DFT results

Fe2Ni5 (R-3m) by r2SCAN meta-GGA -> V/N 11 Å³ per atom